Computed values

According to r²SCAN, Sn_Si (5-fold site) in Sr2Pt4NiSi3 [#115] (1 in every 12 substituted) has a length of lattice vector a of 4.341 Å, a unit cell dimension c of 9.836 Å, a mean dopant–neighbour distance over the 5 closest atoms of 2.760 Å and a ΔV/V (per-atom volumes) of 2.190 %.
At the GGA-PBEsol level, IrCo8 [#139] shows a length of lattice vector a of 7.470 Å, a unit cell dimension c of 3.516 Å, a density of 11.23 g/cm3, an average distance from each atom to its closest neighbor of 2.433 Å and a shortest interatomic distance of 2.420 Å.
At the r²SCAN level, Ti_Nb in NbRh2Pt [#123] (1 in every 8 substituted) shows a length of lattice vector a of 3.923 Å, a unit cell dimension c of 3.832 Å, a mean dopant–neighbour distance over the 12 closest atoms of 2.749 Å and a ΔV/V (per-atom volumes) of -0.463 %.
At the GGA-PBEsol level, Ta6WMo5 [#12] shows a length of lattice vector a of 7.831 Å, a cell parameter along the b axis of 13.56 Å and a unit cell dimension c of 4.524 Å.
According to r2SCAN+D3(BJ), Te substituting for I (site 2 of 8) in 8H-CdI2 [P3m1] (1 in 24) has a length of lattice vector a of 4.274 Å, a unit cell dimension c of 27.46 Å, a mean dopant–neighbour distance over the 3 closest atoms of 2.884 Å and a ΔV/V (per-atom volumes) of -0.042 %.
At the r2SCAN+rVV10 level, In_Mo (site 1 of 2) in Mo2VSnS8 [#156] (1 in every 6 substituted) shows a length of lattice vector a of 3.331 Å, a unit cell dimension c of 24.46 Å, a mean dopant–neighbour distance over the 6 closest atoms of 2.640 Å and a ΔV/V (per-atom volumes) of 2.549 %.
At the r²SCAN level, Rh substituting for Zn in InGaZnO4 [R3m] (1 in 7) shows a length of lattice vector a of 3.331 Å, a unit cell dimension c of 25.66 Å, a mean dopant–neighbour distance over the 4 closest atoms of 2.105 Å and a ΔV/V (per-atom volumes) of 0.883 %.
According to r²SCAN, FrCrSe2 [#166] has a length of lattice vector a of 3.924 Å, a unit cell dimension c of 24.52 Å, a density of 6.595 g/cm3, an average distance from each atom to its closest neighbor of 2.857 Å and a shortest interatomic distance of 2.613 Å.
At the r²SCAN level, Bi substituting for As (site 1 of 3) in Ga4NAs3 [Pm] (1 in 12) shows a length of lattice vector a of 6.278 Å, a cell parameter along the b axis of 3.820 Å, a unit cell dimension c of 6.660 Å, a mean dopant–neighbour distance over the 4 closest atoms of 2.599 Å and a ΔV/V (per-atom volumes) of 2.453 %.
According to r²SCAN, Mg_Ni in B20 nickel monosilicide (1 in every 16 substituted) has a length of lattice vector a of 4.511 Å, a mean dopant–neighbour distance over the 7 closest atoms of 2.560 Å and a ΔV/V (per-atom volumes) of 3.098 %.
At the r²SCAN level, ZnAl5 [#10] shows a length of lattice vector a of 3.973 Å, a cell parameter along the b axis of 4.022 Å, a unit cell dimension c of 6.218 Å, a density of 3.532 g/cm3, an average distance from each atom to its closest neighbor of 2.788 Å and an average bond length from Zn to its 12 closest atoms of 2.808 Å.
At the r²SCAN level, Te_S in chalcopyrite copper aluminum sulfide [#122] (1 in every 16 substituted) shows a length of lattice vector a of 5.349 Å, a unit cell dimension c of 10.56 Å, a mean dopant–neighbour distance over the 4 closest atoms of 2.544 Å and a ΔV/V (per-atom volumes) of 3.054 %.
According to r²SCAN, S_Sb (site 5 of 6) in In3Ga2AlSb6 [#25] (1 in every 12 substituted) has a length of lattice vector a of 4.481 Å, a cell parameter along the b axis of 4.477 Å, a unit cell dimension c of 18.88 Å, a mean dopant–neighbour distance over the 4 closest atoms of 2.598 Å and a ΔV/V (per-atom volumes) of -1.462 %.
According to r²SCAN, Ti_Hf in Hf2NbC3 [#164] (1 in every 8 substituted) has a length of lattice vector a of 3.222 Å, a unit cell dimension c of 7.897 Å, a mean dopant–neighbour distance over the 6 closest atoms of 2.256 Å and a ΔV/V (per-atom volumes) of -1.374 %.
According to r2SCAN+D3(BJ), P_Se (site 1 of 5) in Nb2W2S3Se5 [#6] (1 in every 10 substituted) has a length of lattice vector a of 5.784 Å, a cell parameter along the b axis of 3.337 Å, a unit cell dimension c of 12.59 Å, a mean dopant–neighbour distance over the 3 closest atoms of 2.419 Å and a ΔV/V (per-atom volumes) of -0.684 %.
According to r²SCAN, HfZr5Ru4 [#123] has a length of lattice vector a of 3.261 Å, a unit cell dimension c of 17.24 Å, a density of 9.409 g/cm3, an average distance from each atom to its closest neighbor of 2.851 Å and a shortest interatomic distance of 2.814 Å.
According to r²SCAN, Mg_Sn in alpha-tin [#227] (1 in every 32 substituted) has a length of lattice vector a of 6.562 Å, a mean dopant–neighbour distance over the 4 closest atoms of 2.784 Å and a ΔV/V (per-atom volumes) of -0.218 %.
According to r²SCAN, Ga_Zn in Sr2MnZnO2S2 [#8] (1 in every 4 substituted) has a length of lattice vector a of 6.900 Å, a cell parameter along the b axis of 3.980 Å, a unit cell dimension c of 11.46 Å, an average distance from the dopant atom to the nearest neighboring atom of 1.845 Å and a ΔV/V (per-atom volumes) of 0.924 %.
According to r²SCAN, Hg4SeTe3 [#31] has a length of lattice vector a of 9.127 Å, a cell parameter along the b axis of 7.927 Å and a unit cell dimension c of 7.519 Å.
At the r²SCAN level, Ti4RhPd [#123] shows a length of lattice vector a of 3.064 Å and a unit cell dimension c of 9.953 Å.
At the r²SCAN level, Sc4RhGa3 [#123] shows a length of lattice vector a of 3.314 Å, a unit cell dimension c of 13.21 Å, a density of 5.630 g/cm3, an average distance from each atom to its closest neighbor of 2.855 Å and a shortest interatomic distance of 2.802 Å.
At the r²SCAN level, Pb_In (site 2 of 2) in In3Al3B2N8 [#35] (1 in every 6 substituted) shows a length of lattice vector a of 6.204 Å, a cell parameter along the b axis of 6.339 Å, a unit cell dimension c of 8.868 Å, a mean dopant–neighbour distance over the 4 closest atoms of 2.177 Å and a ΔV/V (per-atom volumes) of 1.157 %.
According to r²SCAN, K2PdTe2 [#12] has a length of lattice vector a of 8.897 Å, a cell parameter along the b axis of 10.29 Å and a unit cell dimension c of 4.018 Å.
According to r²SCAN, Ni_Au (4-fold site) in BaAu2GaSi [#67] (1 in every 12 substituted) has a length of lattice vector a of 6.438 Å, a cell parameter along the b axis of 6.429 Å, a unit cell dimension c of 10.46 Å, a mean dopant–neighbour distance over the 4 closest atoms of 2.393 Å and a ΔV/V (per-atom volumes) of -1.293 %.
According to r²SCAN, In7GaP5As3 [#156] has a length of lattice vector a of 4.182 Å and a unit cell dimension c of 27.53 Å.
At the r2SCAN+D3(BJ) level, S substituting for Te (site 2 of 2) in Pt3Se4Te2 [R3] (1 in 8) shows a length of lattice vector a of 6.613 Å, a unit cell dimension c of 15.62 Å, a mean dopant–neighbour distance over the 3 closest atoms of 2.414 Å and a ΔV/V (per-atom volumes) of -0.648 %.
At the GGA-PBEsol level, a 2D slab of cobalt trichloride shows a length of lattice vector a of 5.682 Å and a thickness d from the bottommost to the topmost atom of 2.489 Å.
At the r²SCAN level, MnPd2Al4 [#12] shows a length of lattice vector a of 7.392 Å, a cell parameter along the b axis of 4.265 Å, a unit cell dimension c of 7.255 Å, a density of 5.803 g/cm3, an average distance from each atom to its closest neighbor of 2.547 Å and an average bond length from Mn to its 14 closest atoms of 2.795 Å.
According to r²SCAN, P_S in Y5Se5S2 [#12] (1 in every 6 substituted) has a length of lattice vector a of 13.22 Å, a cell parameter along the b axis of 3.962 Å, a unit cell dimension c of 11.96 Å, a mean dopant–neighbour distance over the 4 closest atoms of 2.695 Å and a ΔV/V (per-atom volumes) of 0.532 %.
According to GGA-PBEsol, HfCrAs [P31m] has a length of lattice vector a of 6.746 Å and a unit cell dimension c of 3.437 Å.
According to r²SCAN, Y3Sc2GaN6 [#8] has a length of lattice vector a of 14.51 Å, a cell parameter along the b axis of 3.338 Å and a unit cell dimension c of 6.741 Å.
At the GGA-PBEsol level, CsGeBrI2 [#1] shows a length of lattice vector a of 5.576 Å, a cell parameter along the b axis of 5.834 Å and a unit cell dimension c of 5.834 Å.